DFT results

Y4MgIn3 (space group I4/mmm) / r2SCAN / intraband plasma frequency: 2.92 eV / RMS Fermi velocity: 4.08 ×10⁵ m/s / ρλ: 25.2 ×10⁻¹⁶ Ω m² / smallest intraband plasma frequency: 2.67 eV / Drude plasma energy (maximum over directions): 3.03 eV / ρλ product along the best axis: 23.5 ×10⁻¹⁶ Ω m²
La2RuAg (space group P2/m) / r2SCAN / real permittivity ε′ at 633 nm: -2.7 / dielectric loss factor ε″ at 633 nm wavelength: 27